| Compound | System | Functional | Remark | Lower bound of log10 of the TiN(100)-to-SiO₂ uptake-rate ratio at 150 °C | Lower bound of log10 of the TiN(100)-to-SiO₂ uptake-rate ratio at 250 °C | Lower bound of log10 of the TiN(100)-to-SiO₂ uptake-rate ratio at 350 °C | log10 of the TiN(100)/SiO₂ uptake rate ratio, upper limit, at 150 °C | log10 of the TiN(100)/SiO₂ uptake rate ratio, upper limit, at 250 °C | log10 of the TiN(100)/SiO₂ uptake rate ratio, upper limit, at 350 °C |
|---|---|---|---|---|---|---|---|---|---|
| TiN(100) (bare) versus OH-terminated a-SiO₂ at 4.1 per nm² | initial uptake of (1-ethyl-1,4-cyclohexadiene)(ethylbenzene)ruthenium after the inhibitor butanal (100 Pa; a layer with a one-molecule gap in each cell wherever it stays), precursor pressure of 10 Pa | transition-state theory on rev-vdW-DF2//r²SCAN+rVV10 (no better than guessing on published processes) | this method missed its lab check on sticking probabilities; first steps on ideal surfaces, not a film's selectivity; one patch of a glass that a learned potential made; the limits are for a further step that takes 1 s or no time; the reference surface relaxed to a lower form; the slab has a lower form; this approach missed its lab check on selectivity; uptake on SiO2 is rough; uptake on TiN(100) is rough | -35.2 | -28.5 | -23.8 | -29.1 | -20.7 | -16.6 |